Calculated properties

According to ωB97M-V//r2SCAN+rVV10 with a CCSD(T) cluster correction, the reaction PH3(g) + H* → PH2* + H2(g) (exchange with a surface group; the two bonds swap partners) at a surface Si atom on hydrogen-passivated silicon (001) 2×1 surface at −3.0% strain parallel to the surface (2.22 nm² surface cell) (remark: not checked against measurements) has an E_ads before reaction (negative = bound) of -0.23 eV, a ΔE_rxn from the separated reactants to the separated products of -0.24 eV, a pre-desorption reaction energy, from separated reactants to adsorbed products of -0.27 eV and an E_des of the gaseous product of 0.03 eV.